compound & case & method & remark & result \\
\hline
a-InGaZnO$_{4}$ model prepared by cooling at 3 K/ps & Zn atom (bonded to 4 O; 2.54 Å from the defect) at interstitial H (charge +1; as a hydroxyl; nearest metals Ga at 2.3 Å, Zn at 2.4 Å, Zn at 2.5 Å, Ga at 2.6 Å and Zn at 3.2 Å) & r2SCAN meta-GGA & such values missed their lab check; a learned potential made the glass & ⁶⁷Zn quadrupolar coupling constant C_Q 28.7 MHz; η$_{Q}$ 0.56 \\
hydroxylated (101) surface of α-cristobalite SiO$_{2}$, 4.9 OH nm⁻², all single silanols & reaction O-BCl2* + H2O + H2O → O-BCl(OH)* + HCl + H2O (co-reactant's ligand exchange; following O-H* + BCl3 → O-BCl2* + HCl; the grafted B is bonded to one O of the surface), 1.63 nm² supercell & r²SCAN+rVV10 & this method missed its lab check on barriers & energy barrier measured from the adsorbed state 0.28 eV; transition-state energy relative to the separated reactants -1.47 eV; E$_{a}$,rev (from adsorbed products) 0.10 eV; overall barrier height, largest energy difference between any state and a later, higher one, counting desorption 1.23 eV \\
Ru–acac bond cleavage on Ru(0001) (Ru(acac)(CO)$_{2}$* → Ru(CO)$_{2}$* + acac*) & acac: acetylacetonate & optB88-vdW//rev-vdW-DF2 & the same calculation in rev-vdW-DF2 missed its lab check & energy barrier for the surface reaction from the adsorbed initial state 0.93 eV \\